{"compound": "4H-SiC", "space_group": "P63mc", "system": "O on C's site next to interstitial F, in its lowest form at each charge", "method": "HSE06", "remark": "not checked against measurements", "donor level (1+/0) above Ev [eV]": 2.82, "rate of change with pressure of ET − EV for the (+1/0) level [meV/GPa]": 7, "pressure coefficient of the (+1/0) transition level relative to the conduction band, as depth below the CBM [meV/GPa]": -5}
{"compound": "bare TiN(100)", "system": "reaction AlMe3 → C3H8Al* + H* (by C-H scission, with the H going to the surface's N; AlMe3 = trimethylaluminium), 1.16 nm² cell, gas at 10 Pa", "method": "transition-state theory on rev-vdW-DF2//r2SCAN+rVV10", "remark": "this method missed its lab check on sticking probabilities; with estimated vibrations", "log10 of the rate constant from the adsorbed state in s⁻¹ at 250 °C": 0.2}